DFT results

We ran vdW-DF3-opt2 on AgAuSn8 (space group C222) and found that its density of electronic states g(E) within roughly 0.4 eV on either side of the Fermi level is 0.437 states/eV per atom and its mixing energy relative to AuSn4 and AgSn4 in the Ccce structure is -0.382 meV per atom.

When Zn2CaRb2Se4 (space group C2/m) is calculated with DFT (PBEsol), the formation energy is -1.2 eV/atom.

When TaCaNO2 (space group I4/mcm) is calculated with HSE06 hybrid DFT, the V/N is 12 Å^3/atom.

We ran DFT (PBEsol) on the v_Ti^0 defect (site 1 of 4) in Al2WTi4C3 (space group R3m) (calculated in a cell of 40 atoms) and found that its density of electronic states g(E) within roughly 0.4 eV on either side of the Fermi level is 0.364 states/eV per atom.

When a sheet of W2S3Se (space group Cm) (2 layers) is calculated with optB88-vdW, the reciprocal of the direction-averaged inverse hole effective mass is 1.181 m0.

We ran r2SCAN+D3(BJ)-ATM on the Pd_Hf defect in cotunnite hafnium oxide (substitution level 1/8) and found that its energy of substitution is 10.9 eV.

When FeRuSrO6(11-20) (space group P312) (10.1 Å thick film) is calculated with r2SCAN meta-GGA, the total magnetic moment per atom is 0.4 Bohr magnetons per atom.

When AlPt2MgBa(100) (space group I-4m2) (4.3 Å thick film) is calculated with DFT (PBEsol) (remark: doubtful), the density of electronic states g(E) within roughly 0.2 eV on either side of the Fermi level is 0.554 states/eV per atom.

We ran r2SCAN+D3(BJ)-ATM on LuKO2(11-20) (space group R-3m) (8.4 Å thick film) and found that its ionization potential is 3.6 eV.

We ran r2SCAN meta-GGA on Hf substituting for Ta (next to 12 Co, 3 Ta and 1 Ti) in TiTa2NbCo8 (space group Cm) (1 in 6) (remark: doubtful: two programs disagree under PBEsol) and found that its net spin magnetic moment per cell is 33.32 μ_B.

We ran mBEEF on a free-standing 2D crystal of SiSbSe3 and found that its ionization potential is 5.8 eV.

When a neutral Sc-on-Al antisite in Y3Sc2Al3O12 (space group Ia-3d) (80-atom cell, from the pure elements) is calculated with DFT (PBEsol), the defect formation energy is -0.5 eV.